{"compound": "ScInAlN3", "space_group": "P3m1, no. 156", "system": "[1-100] axis strained by -2.25%, remaining dimensions unchanged", "method": "PBEsol", "calculated band gap [eV]": 1.52}